Simulation summary

PbTi2O6 (C2/m, monoclinic); r2SCAN, without spin-orbit coupling, averaged at 300 K, over all directions; avg. m_h* 1.83 m_0